First-principles data

Rb2PtAs2 in Cmcm | r²SCAN+rVV10 | coherence fraction κC/(κP + κC) at room temperature in vdW-corrected r2SCAN 15 % | mean relative phonon linewidth at room temperature (dispersion-corrected r2SCAN) 6.2 % | phonon mean free path at 50% cumulative lattice thermal conductivity at room temperature (BTE, r2SCAN) 11.1 nm | lattice contribution to the thermal conductivity at room temperature (directional average, single isotope per element, r2SCAN + BTE) 0.61 W m⁻¹ K⁻¹ | four-phonon scattering fraction for heat-carrying modes at room temperature from the Boltzmann transport equation with r2SCAN 15 % | largest principal value of the r2SCAN BTE lattice thermal conductivity tensor at room temperature 0.78 W m⁻¹ K⁻¹